Simulation summary

non-crystalline HfO2 carrying 6.7 OH per nm² of surface, surface Hf atom (bonded to 6 O, and to Cl of the adsorbate; 3.1 Å below the adsorbate-free surface's top heavy atom) beside intact adsorbed GeCl4, adsorbate coverage of 0.84 per nm²; HSE06 ΔSCF on r²SCAN+rVV10 geometries (remark: its lab check passed, but had no case like this; one small patch, and a learned potential made the glass; its calibration, in a metal, may not carry over; at best metastable, as a reacted form is lower; less sure for a transition metal in a compound); binding energy E_b of the hafnium 4f7/2 level with respect to the vacuum level of the surface without adsorbates (calibrated to one measured line): 21.09 eV